DFT results

With optPBE-vdW, we obtain for Cd3 Mg1 Se4 (P2_1/m) (using the MgCd3S4 cell parameters) an electronic density of states near the Fermi level (within about 0.4 eV) of 0.190 states/eV per atom.
With hybrid DFT (HSE06), we obtain for Mn3 Ti1 V6 Zr2 (Immm) ([001] axis strained uniaxially by -1%) an electronic density of states near the Fermi level (within about 0.4 eV) of 0.658 states/eV per atom, a strain energy of 1.293 meV/atom and an axial stress under uniaxial loading (tensile positive) of -2.950 GPa.
With SCAN, we obtain for Hf1 Ni3 P4 Pd1 Ti2 (Pm) (at p = 2 GPa) an electronic density of states near the Fermi level (within about 0.4 eV) of 0.330 states/eV per atom.
Calculations on Ag3 Al6 Au5 (Amm2) with DFT (PBEsol) yield an electronic density of states near the Fermi level (within about 0.4 eV) of 0.209 states/eV per atom.
Calculations on Se8 Sn3 Ta1 (P3m1) with hybrid DFT (HSE06) (remark: doubtful: the average over energy may be far from the value at the Fermi level itself, and can even change the other way) yield an electronic density of states near the Fermi level (within about 0.4 eV) of 0.166 states/eV per atom.
With BEEF-vdW, we obtain for Cd4 Mn1 Rh2 (P4/mmm) (using the MnRh2Ga4 cell parameters) an electronic density of states near the Fermi level (within about 0.4 eV) of 0.523 states/eV per atom and a largest on-site spin moment of 3.378 μ_B.
Calculations on In3Ga3PSb5 (Pmm2) (-3.6% biaxial strain in the (001) plane, other dimensions held) with DFT-LDA yield an electronic density of states near the Fermi level (within about 0.4 eV) of 0.385 states/eV per atom.
With DFT (r2SCAN), we obtain for Ni2Cu4Al9 (P-3m1) (at 20 GPa) an electronic density of states near the Fermi level (within about 0.4 eV) of 0.193 states/eV per atom.
Calculations on B2 Nb1 W1 (P1) (ordered P1 structure with 55% unlike-atom pairs) with DFT (PBEsol) (remark: doubtful: it relaxed to a cell whose proportions differ from the given one's by over 8%) yield an electronic density of states near the Fermi level (within about 0.4 eV) of 0.347 states/eV per atom and a ΔE vs. Amm2 order of 1.167 meV/atom.
Calculations on Fe3 Ru4 Si1 (I4/mmm) with DFT (r2SCAN) yield an electronic density of states near the Fermi level (within about 0.4 eV) of 0.745 states/eV per atom and a largest on-site spin moment of 3.174 μ_B.
With rVV10, we obtain for Nb3 S4 Se4 Ti1 (P3m1) (at p = 1.5 GPa) an electronic density of states near the Fermi level (within about 0.4 eV) of 0.589 states/eV per atom, a spin polarization around the Fermi energy of -4.85 % and a largest on-site spin moment of 0.300 μ_B.
Calculations on Fe2 In1 Ti1 (P4/mmm) (all spins aligned parallel) with DFT-LDA yield an electronic density of states near the Fermi level (within about 0.4 eV) of 1.133 states/eV per atom, a spin polarization around the Fermi energy of -39.35 % and a largest on-site spin moment of 0.466 μ_B.
Calculations on Ag3 Au1 Ca1 In2 Mg1 (R3m) (ordered R3m structure with 50% unlike-atom pairs) with rMS-RPBEl yield an electronic density of states near the Fermi level (within about 0.4 eV) of 0.309 states/eV per atom.
Calculations on Cr1 Mo1 N4 W2 (P-6m2) with DFT (PBEsol) yield an electronic density of states near the Fermi level (within about 0.4 eV) of 0.537 states/eV per atom.
Calculations on Mo7 Ti6 (R-3m) (using the Ti6Cr7 cell parameters) with DFT (r2SCAN) yield an electronic density of states near the Fermi level (within about 0.4 eV) of 0.734 states/eV per atom.
Calculations on Co1 Cr13 Ir2 (P4/mmm) (using the Fe13CoIr2 cell parameters) with DFT (PBEsol) (remark: doubtful) yield an electronic density of states near the Fermi level (within about 0.4 eV) of 0.972 states/eV per atom, a spin polarization around the Fermi energy of 19.86 %, a GH of 129.7 GPa, a Hill Young's modulus EH of 332.4 GPa, an elastic modulus C11 of 396.2 GPa and an elastic modulus C12 of 191.4 GPa.
Calculations on Mn2Co2Al7 (C2/m) (+2% biaxial strain in the (001) plane) with DFT (PBEsol) (remark: doubtful: this method may have relaxed the cell to another structure than the given one) yield an electronic density of states near the Fermi level (within about 0.4 eV) of 0.692 states/eV per atom, a spin polarization around the Fermi energy of -4.99 % and a largest on-site spin moment of 0.153 μ_B.
With PBEsol+SOC, we obtain for Cr1 Rh2 Zr1 (Pmmm) an electronic density of states near the Fermi level (within about 0.4 eV) of 0.875 states/eV per atom, a largest on-site spin moment of 3.008 μ_B and a largest absolute orbital contribution to an atom's magnetic moment of 0.008 μ_B.
Calculations on Cr1 P1 Pt5 (P4/mmm) (all spins aligned parallel) with v2-sregTM yield an electronic density of states near the Fermi level (within about 0.4 eV) of 0.671 states/eV per atom, a spin polarization around the Fermi energy of 68.12 % and a largest on-site spin moment of 3.108 μ_B.
With AM05, we obtain for Bi2 Ni1 O6 (Pnnm) an electronic density of states near the Fermi level (within about 0.4 eV) of 0.298 states/eV per atom.
With WC, we obtain for P1 Sn1 Te3 (Pm) (ordered Pm structure with 50% unlike-atom pairs) an electronic density of states near the Fermi level (within about 0.4 eV) of 0.336 states/eV per atom.
Calculations on IrTl2PO8 (Cmmm) with r2SCAN+SOC yield an electronic density of states near the Fermi level (within about 0.4 eV) of 0.166 states/eV per atom, a largest on-site spin moment of 0.793 μ_B and a largest absolute orbital contribution to an atom's magnetic moment of 0.032 μ_B.
Calculations on Ba1 Zn2 (Imma) with HISS yield an electronic density of states near the Fermi level (within about 0.4 eV) of 0.577 states/eV per atom.
Calculations on C3 Ge1 Si3 Sn1 (P3m1) ([0001] axis strained uniaxially by -1%) with M06-SX yield an electronic density of states near the Fermi level (within about 0.4 eV) of 0.073 states/eV per atom.